First-principles data

Formula & Symmetry & System & Functional & Remark & Result \\
\hline
N vacancy close to the GaN(0001)/Al₂SiO₅ interface & - & 3.5 Å into the GaN from interface 2, the N face, (000-1), of GaN against Al2SiO5, at a site bonded to 4 Ga & r2SCAN & one site in one model; a metastable level in HSE06; not converged with the cell's size; an unsure charge correction; the same calculation in HSE06 missed its lab check & defect transition level (+3/+2) above EV of GaN 0.99 eV; defect transition level (+2/+1) above EV of GaN 0.51 eV \\
Al₄Ca & I4/mmm & (Nᵢ + v_Ca) complex & PBEsol & not checked against measurements; probably only metastable against splitting into two defects & formation energy relative to the most stable N site in the extreme Al-rich limit, where a native defect has zero formation energy 0.35 eV; formation energy relative to the most stable N site in the extreme Ca-rich limit, where a native defect has zero formation energy 2.48 eV; ΔEf relative to the most stable N site (midpoint chemical potentials) 1.40 eV \\
the reaction SiHCl3* → SiCl3* + H* on Si-terminated MnP-type RhSi(011) (axes b < a < c) precovered with 12.6 Si per nm² & - & 1.58 nm² cell & harmonic transition-state theory on optB88-vdW//rev-vdW-DF2 & the same calculation in rev-vdW-DF2 missed its lab check on clean surfaces' barriers; the search may have missed a lower arrangement of the layer; may be too fast, as any rise to the separated fragments isn't counted & log10(kf/s⁻¹) at 200 °C 8.4; log10(kf/s⁻¹) at 300 °C 9.1; log10(kf/s⁻¹) at 400 °C 9.5; reactive sticking coefficient at 300 °C (log10) -2.4 \\
ferroelectric orthorhombic HfO₂ & - & (N_O + Sc_Hf) complex, charge +3, spin 1/2, on the O site with 3 Hf at a mean 2.10 Å, about C1 symmetry, nucleus: O with 1 N at 1.35 Å, 1 Sc at 2.27 Å and 2 Hf at 2.30 to 2.43 Å, 1.35 Å from the atom with the most spin & r²SCAN on HSE06 geometries & the electron may be partly the host's own; in a test radical the isotropic part was over 25% off the all-electron value & a_iso(¹⁷O) -26.3 MHz; anisotropic ¹⁷O hyperfine coupling constant b (A∥ = a + 2b) -26.6 MHz \\
amorphous indium-gallium oxide (1:2 In:Ga) & - & 11 O atoms (those within 4 Å of the defect) at an O vacancy holding one H (charge +1; as H on metal; the missing O was bonded to 2 In and 1 Ga; nearest metals Ga at 1.7 Å, In at 2.1 Å, In at 2.3 Å, Ga at 3.4 Å and Ga at 3.5 Å) & r2SCAN & not checked against measurements; a learned potential made the glass; without the cell's charged background, about 0.2 eV higher per unit of positive charge & initial-state ⟨EB(defect) − EB(no defect)⟩ for the O 1s level of the same atoms 0.29 eV \\
the aqueous equilibrium [Ru(OH)4(H2O)2] + C3H4O4 ⇌ [RuO(C3H2O4)(H2O)3] + 2 H2O & - & ligand, in any protonation state: malonate & ωB97M-V/SMD//B3LYP-D4 with 12 explicit outer waters & not checked against measurements, and ωB97M-V/SMD's mean absolute error on binding constants is 2.5 log units & log_10 K (25 °C) 7.0; ΔrG⦵(25 °C) -40.2 kJ/mol \\
amorphous Si₄₂C₁₀O₆₄ cell representing H-free SiOC with 9 at.% C & - & reaction Si-O + CH3OH → Si-OCH3 + H-O of one molecule with one Si-O bond, at one 1.68 Å bond picked for a low product, with the attacked Si bonded to 3 O and 1 C, and the leaving O to 2 Si at an angle of 125° to the bond & transition-state theory on r²SCAN+rVV10 & not checked against measurements; the glass is a bond-switching model; no tunnelling or back reaction & log10 prefactor (s⁻¹, incl. ZPE term, 25 °C) 13.3; base-10 logarithm of the unimolecular rate constant in s⁻¹ for reaction of the pre-reactive complex at 400 °C 10.8; lg r at 400 °C (reaction frequency r per bond in s⁻¹, gas uptake equilibrated at 1 bar) 6.5; log10 prefactor (s⁻¹, incl. ZPE term, 400 °C) 12.7; base-10 logarithm of the unimolecular rate constant in s⁻¹ for reaction of the pre-reactive complex at 900 °C 11.4; lg r at 900 °C (reaction frequency r per bond in s⁻¹, gas uptake equilibrated at 1 bar) 5.6 \\
zinc-blende GaAs & - & (C_As + Ga_As) complex, charge +1, Cs symmetry & HSE06 at r²SCAN's lattice & the structure may be metastable in r2SCAN; the ground state's spin is unsure & average C–Ga bond length (4 bonds of the defect C, 64-site supercell, single k-point) 2.026 Å \\
CH₃CH₂I* dissociation to CH₃CHI* and H* on the Mo(110) surface at a Cp precoverage of 2.3 nm⁻² & - & 1.75 nm² cell & optB88-vdW//rev-vdW-DF2 & the same calculation in rev-vdW-DF2 missed its lab check on clean surfaces' barriers; any barrier to entering the layer is left out; only an estimate, as no saddle converged; a reactant or product has no intact minimum; further bonds break past the saddle & ETS relative to the gas-phase reactant -0.95 eV \\
Si(110) with a monolayer of hydrogen (one H bound to each top Si) & - & reaction Si-H* + AlMe3 → Si-AlMe2* + CH4 (ligand exchange on a hydrogen-ended surface), 1.25 nm² cell & HSE06-D3(BJ)//r²SCAN+rVV10 & not checked against measurements & reactant Ead (negative for exothermic adsorption) -0.55 eV; reaction energy from separated reactants to separated products -0.80 eV; energy change on going from infinitely separated reactants to surface-bound products, before any desorb -0.96 eV; E_des of the gas-phase product 0.16 eV \\
a Ga dangling bond (backed by three As) near the interface of Al2O3 on In0.5Ga0.5As(110) & - & 1.2 Å into the In0.5Ga0.5As from interface 1, the upper (110) face of In0.5Ga0.5As against Al2O3, total charge +1, reaction: Ga-H + H on an anion → bare Ga + H2 & r2SCAN & one path at one site in one model; an end point may not be fully relaxed; the products have a lower arrangement; not checked against measurements & backward barrier 0.15 eV; reaction energy, ΔE 1.01 eV \\
bare Al(111) & - & surface Al atom (bonded to 9 Al, and to Si of the adsorbate; 0.3 Å above the adsorbate-free surface's top heavy atom) beside intact adsorbed SiH2I2, coverage 0.91 per nm² & r²SCAN+rVV10 & - & d_min(Al–Al) 2.84 Å; maximum Al–Al bond length 3.01 Å; interatomic distance of the Al-Si bond (substrate to adsorbate) 2.52 Å \\
amorphous indium-zinc oxide (1:2 In:Zn) & - & O atom (bonded to 2 In and 2 Zn; 3.20 Å from the defect) at interstitial H (charge -1; as H on metal; nearest metals In at 1.9 Å, Zn at 2.0 Å, In at 2.2 Å, In at 3.2 Å and In at 3.2 Å) & r2SCAN & not checked against measurements; a learned potential made the glass; usually not the lowest form at this charge; without the cell's charged background, about 0.2 eV higher per unit of positive charge; with the core hole its sign may differ & initial-state O 1s core-level binding energy shift relative to the O average in the defect-free film -0.17 eV; O 1s BE shift (initial state only, same atom, defective minus pristine) -0.07 eV \\
(111) surface of germanium with every outermost atom terminated by a single bromine atom & - & etch step (*Ge)3GeBr + HF(g) → (*Ge)2GeBrF + *GeH (HF breaking the Ge-Ge back bond), 1.25 nm² cell & HSE06-D3(BJ)//r²SCAN+rVV10 & r2SCAN+rVV10 missed its lab check on barriers; a higher saddle may lie on the way; other bonds change too; the product probably lies well above its usual form & backward barrier 1.12 eV \\
OsAl & Pm3̄m & Pt diffusing by the vacancy mechanism, on Os's site, paired with a vacancy of Os & optB86b-vdW on r²SCAN geometries & the same calculation in r2SCAN missed its lab check; an upper bound & Ea for diffusion at constant cv 2.81 eV \\
hydroxylated wurtzite ZnO(0001) with 5.6 bridging OH/nm² & - & reaction O-H* + InEt3 → O-InEt2* + C2H6 (first ligand exchange), 1.08 nm² cell & rev-vdW-DF2//r²SCAN+rVV10 & r2SCAN+rVV10 missed its lab check on barriers; the polar slab has an unscreened field & apparent activation energy (TS relative to the separated reactants) -0.96 eV; back-reaction barrier (largest minimum-to-saddle climb) 1.26 eV \\